Computed values

r²SCAN predicts that Bi6IO12 (R-3) (remark: the magnetic order is undecided) has a site magnetic moment (max.) of 0.11 Bohr magnetons and a magnetization of 0.04 T.

r²SCAN+U predicts that MnVO4 (Imma) has a site magnetic moment (max.) of 3.28 Bohr magnetons, a magnetization of 0.00 T and an energy by which FM order is favored over the best competing order of -36 meV per magnetic atom.